Calculated properties

r²SCAN+rVV10 predicts that AlN(0001) with every outermost Al singly capped (OH:H2O = 3:1), after adsorptive uptake of 1.0 HF nm⁻² (1.00 nm² surface cell) (remark: a rebuilt layer, which a real surface needn't reach; the polar slab has an unscreened field; the starting surface has a lower form) has a number of broken back bonds per cell of 3.
r²SCAN+rVV10 gives a rearranged form of bare β-Si3N4(0001), after adsorbing 12.0 H per nm² (1.50 nm² cell) (remark: a rebuilt layer, which a real surface needn't reach) a number of broken back bonds per cell of 9.
r²SCAN+rVV10 predicts that initially bare tetragonal SrTiO3(001), SrO-ended, after replacing 14.9 O per nm² by S (1.21 nm² surface cell) (remark: a rebuilt layer, which a real surface needn't reach; the slab may be too thin) has a number of broken back bonds per cell of 18.
r²SCAN+rVV10 gives initially bare Si(111), with adatoms and rest atoms (2×2), after adsorbing 11.7 Br per nm² (1.53 nm² cell) (remark: a rebuilt layer, which a real surface needn't reach; this coverage is unstable against its neighbours, or a lower structure was missed) a number of broken back bonds per cell of 14.